Calculated properties

Crystal	Case	Theory	Remark	net Sc atom uptake per ALD cycle at 300 °C [atoms/nm²]
thermal ALD of ScSi on Sc/Si-terminated ScSi(010) (axes c < a < b) from Sc(acac)3, then Si2H6	doses: 10 Pa for 2 s then 100 Pa for 10 s, with 5 s purges, acac: acetylacetonate	a mean-field microkinetic model on optB88-vdW//rev-vdW-DF2 (worse than guessing on published processes)	this model missed its lab check; the model has no silicide that is richer in Si; the precursor already loosens a ligand as it lands; the model has no sink for the precursor's carbon, so any that stays limits growth; no growth of ScSi, with solid C favoured; that may be false, as this functional puts deposition too far uphill	0.00